Calculated properties

a-Ge–W–Hf–O (18.3 at.% Ge, 6.8 at.% W, 5.9 at.% Hf and 68.9 at.% O) by r2SCAN (remark: a learned potential made the glass) => zero-frequency dielectric constant 7.64
a-Hf–Mg–Al–O–N (30.4 at.% Hf, 7.8 at.% Mg, 2.9 at.% Al, 30.6 at.% O and 28.3 at.% N) by r²SCAN+rVV10 (remark: a learned potential made the glass) => volumetric mass density 8.623 g/cm³, Young's modulus 163 GPa, average coordination number of the cations 5.49, mean nearest-neighbour bond distance 2.111 Å, ΔE_f -2.57 eV/atom